Calculated properties

## vacancy-ordered double perovskite Rb2ZrCl6 [Fm-3m], (111) surface, 5.8 Å film
SevenNet-l3i5+D3(BJ) (machine-learned potential) results
surface energy: 0.14 J m⁻²

## AlSnS2 [I4/mcm], (100) facet, 11.7 Å thick film
PBEsol results
surface energy: 0.15 J m⁻²

## tetragonal zircon BiVO4, (100) facet, 7.3 Å thick film
PET-OMat-S+D3(BJ) (machine-learned potential) results
surface energy: 0.51 J m⁻²

## CaY2Se4 [Imma], (110) facet, 8.7 Å thick film
HSEsol+SOC results
remark: doubtful: it includes the strain energy of another functional's geometry
surface energy: 0.46 J m⁻²

## KPF6 [R-3], (11-20) facet, 14.6 Å thick film
PET-MAD-S 1.6 (machine-learned potential) results
surface energy: 0.13 J m⁻²

## MoCo2Al [P4/mmm], (110) facet, 5.7 Å thick film
r²SCAN results
surface energy: 2.88 J m⁻²

## TiNb2Ga2 [P4/mbm], (101) facet, 12.4 Å thick film
PBEsol results
surface energy: 2.45 J m⁻²

## Mg4Cu2Zn [R-3m], (0001) surface, 21.1 Å film
r²SCAN results
surface energy: 0.89 J m⁻²

## HfZrBi [I4mm], (110) facet, 10.6 Å thick film
r2SCAN+SOC results
remark: doubtful: it includes the strain energy of another functional's geometry
surface energy: 1.26 J m⁻²

## Cs2PbF6 [P-3m1], (11-20) surface, 9.6 Å film
PET-MAD-S 1.6+D3(BJ) (machine-learned potential) results
surface energy: 0.43 J m⁻²

## NiAl [P3m1], (11-20) facet, 4.1 Å thick film
EAM (force field) results
surface energy: 1.70 J m⁻²

## Mg2CdZn2Te5 [I-4m2], (100) surface, 8.9 Å film
LDA results
remark: doubtful: it includes the strain energy of another functional's geometry
surface energy: 0.38 J m⁻²

## Ru4GeSi3 [P4/mmm], (110) facet, 6.2 Å thick film
HSE06 results
remark: doubtful: it includes the strain energy of another functional's geometry
surface energy: 1.85 J m⁻²

## BaPt2InSn [P2_1/m], (010) facet, 4.7 Å thick film
PBEsol results
surface energy: 0.76 J m⁻²

## Pt4NiAg [P4/mmm], (110) facet, 5.8 Å thick film
HSE06 results
remark: doubtful: it includes the strain energy of another functional's geometry
surface energy: 1.83 J m⁻²

## FeCo6Pd [P3m1], (11-20) surface, 5.0 Å film
PET-OMat-S (machine-learned potential) results
surface energy: 2.20 J m⁻²

## PtAu3 [R-3m], (11-20) surface, 4.3 Å film
PET-OMat-S (machine-learned potential) results
surface energy: 1.21 J m⁻²

## Hf2Co3Si4 [P2_1/c], (001) facet, 7.2 Å thick film
MACE-MPA-0 (machine-learned potential) results
surface energy: 2.26 J m⁻²

## Ir2PdGa3 [P4/mmm], (110) facet, 10.3 Å thick film
HISS results
remark: doubtful: it includes the strain energy of another functional's geometry
surface energy: 1.69 J m⁻²

## In4GaP4As [I-4m2], (100) surface, 8.2 Å film
PET-MAD-S 1.6 (machine-learned potential) results
surface energy: 0.69 J m⁻²

## CsGaBr4 [Pnma], (100) facet, 12.2 Å thick film
r²SCAN results
surface energy: 0.09 J m⁻²

## PdGa [P213], (001) surface, 14.6 Å film
HSE06 results
remark: doubtful: it includes the strain energy of another functional's geometry
surface energy: 1.16 J m⁻²

## CaZnSbH [R-3m], (11-20) surface, 8.6 Å film
PBEsol results
surface energy: 0.54 J m⁻²

## Sr2InNbO6 [P21/c], (010) surface, 11.5 Å film
HSE06 results
surface energy: 1.16 J m⁻²

## BaCa3Ge2 [Pmc2_1], (110) facet, 8.6 Å thick film
HSE12+SOC results
remark: doubtful: it includes the strain energy of another functional's geometry
surface energy: 0.67 J m⁻²

## TaCrB4 [P6/mmm], (11-20) facet, 9.2 Å thick film
PBEsol results
surface energy: 2.99 J m⁻²

## Tl2PtCl4Br2 [I4/mmm], (101) surface, 5.7 Å film
PET-MAD-S 1.6 (machine-learned potential) results
surface energy: 0.09 J m⁻²

## TiV5Mn4 [P4/mmm], (101) facet, 11.2 Å thick film
HSEsol results
remark: doubtful: it includes the strain energy of another functional's geometry
surface energy: 3.71 J m⁻²

## La3IrNi2Sn3 [P-62m], (10-10) facet, 6.4 Å thick film
BEEF-vdW results
remark: doubtful: it includes the strain energy of another functional's geometry
surface energy: 1.11 J m⁻²

## CsHg2GaSe4 [I222], (001) facet, 4.6 Å thick film
PET-OMat-S (machine-learned potential) results
surface energy: 0.08 J m⁻²

## InSnSb [P3m1], (11-20) facet, 6.4 Å thick film
r²SCAN results
surface energy: 0.36 J m⁻²

## WMo2Ru3 [P-6m2], (11-20) facet, 4.1 Å thick film
LDA results
remark: doubtful: it includes the strain energy of another functional's geometry
surface energy: 3.37 J m⁻²